Computed values

NiCu3 (Pm-3m) by r2SCAN => vibrational free energy (50 K) 34 meV/atom, vibrational free energy (100 K) 32 meV/atom, vibrational free energy (200 K) 16 meV/atom, vibrational free energy (298 K) -10 meV/atom, vibrational free energy (600 K) -133 meV/atom, vibrational free energy (1000 K) -355 meV/atom